Calculated properties

K₄ZnW₃O₁₂ [P1̄] was studied in DFT (r2SCAN), where its electron effective mass at 11° from the a axis equals 11 m_0, its effective electron mass at 5° to the c direction equals 20 m_0 and its conduction-band effective mass 2° off the ac-plane normal equals 28 m_0. Sr₆(Te₂O₆)(TeO₃)₂Br₄ [C2/m] was studied in DFT (r2SCAN), where its tellurium 5s occupation number per atom equals 1.3, its occupied Te 5s band center relative to the valence band maximum equals -8.09 eV, its tellurium 5p occupation number per atom equals 2.0, its occupied Te 5p band center relative to the valence band maximum equals -3.93 eV, its bromine 4p occupation number per atom equals 5.7 and its occupied Br 4p band center relative to the valence band maximum equals -1.36 eV. CeCl₂F [C2/c] was studied in r²SCAN+U, where its principal EFG component Vzz at the Cl site equals -5.82 ×10²¹ V/m², its ηQ(Cl) equals 0.56, its modulus of the chlorine nuclear quadrupole coupling e²Qq/h equals 11.5 MHz, its highest ν_NQR(Cl) equals 6.04 MHz, its principal EFG component Vzz at the F site equals 4.90 ×10²¹ V/m² and its ηQ(F) equals 0.34. C₁₃H₁₆N₄O₃ [P1̄] was studied in r²SCAN+rVV10, where its nitrogen 2p occupation number per atom equals 3.6 and its occupied N 2p band center relative to the valence band maximum equals -4.64 eV. V₅Ir [Cmmm] was studied in DFT (r2SCAN), where its interband ε2 at 0.5 eV equals 73, its interband ε2 at 0.75 eV equals 50, its interband ε2 at 1 eV equals 43, its interband ε2 at 1.25 eV equals 42, its interband ε2 at 1.5 eV equals 42 and its interband ε2 at 2 eV equals 30. Ti₂TaB₆ [P6/mmm] was studied in DFT (r2SCAN), where its R(450 nm) equals 49 %, its R(550 nm) equals 52 %, its R(633 nm) equals 53 % and its R(650 nm) equals 53 %. SrSO₃ [P2₁/m] was studied in DFT (r2SCAN), where its E_above_hull equals 71 meV atom⁻¹, its atomization energy per atom equals 5.01 eV per atom and its crystal density equals 3.94 g/cm3. Experimentally, SrSO3 (orthorhombic) has a density of 3.9 g/cm³. LaRu₂Ge₂B [P4/mmm] was studied in DFT (r2SCAN), where its DOS at the Fermi level equals 0.43 per eV per atom.